gas-phase reaction MoH2Cp2 + SiCl(OSiH3)3 → MoHCp2Cl + SiH(OSiH3)3, second reactant: a molecular model of a chloride; surface modeled: silica by ωB97M-V//ωB97X-D3(BJ) => Eckart κ(T) for the highest transition state at T = 100 °C 1, Eckart κ(T) for the highest transition state at T = 200 °C 1, Eckart κ(T) for the highest transition state at T = 300 °C 1, Eckart κ(T) for the highest transition state at T = 400 °C 1
Ni at the Σ3 (111)[1-10] symmetric tilt grain boundary (coherent twin) in fcc Rh, substituting for Rh, 3.2 solute atoms per nm² by PBEsol + Landauer transport (remark: the same calculation in r2SCAN missed its lab check on pure metals' clean boundaries; what a magnetic solute adds depends strongly on the functional; the functionals differ on the solute's moment; may not be converged; its magnetic state is unsure) => specific resistance of the spin-up channel 0.294 fΩ m², specific resistance for spin-down electrons 0.294 fΩ m²
w-AlN, nitrogen vacancy next to silicon incorporated on the aluminum sublattice (V$_{\mathrm{N}}$–Si$_{\mathrm{Al}}$), net spin moment: 1 μB for charge +3, 0 μB for charge +2, metastable defect configuration for charge +3 by r2SCAN meta-GGA (remark: one charge is never the lowest (negative U); the pair isn't bound at some charges; one charge would lose its carrier to a band; this method missed its lab check) => ε(3+/2+) − E$_{v}$ -0.09 eV, E$_{c}$ − ε(3+/2+) 4.99 eV
O interstitial near the HfO$_{2}$/GaN(0001) interface, 4.4 Å into a-HfO$_{2}$ from interface 2, N-face GaN(000$\bar{1}$)/a-HfO$_{2}$, bonded to 3 Hf + 1 O for q = 0, to 4 Hf for q = -2 by HSE06 hybrid DFT (remark: one site in one model; includes a wider rearrangement of the stack; not converged with the cell's size; this method missed its lab check) => 0/-2 trap level above the GaN valence band edge 1.02 eV, E$_{C}$ − E$_{t}$ (0/-2, GaN) 2.20 eV, defect level (0/-2) above E$_{V}$ of a-HfO$_{2}$ 1.92 eV, (0/-2) charge transition level below the CBM of amorphous HfO$_{2}$ 3.64 eV